{"formula": "orthorhombic Mg2Cd2S3Se", "sg": "Pmm2, #25", "xc": "CAM-B3LYP", "photon energy at which the absorption coefficient reaches 10 μm⁻¹ [eV]": 5.846, "optical reflectivity at a wavelength of 589 nm [%]": 10.07, "index of refraction n for 589 nm light": 1.930, "absorption index k at 589 nm": 0.000, "index of refraction n for 193 nm light": 2.429, "absorption index k at 193 nm": 0.181}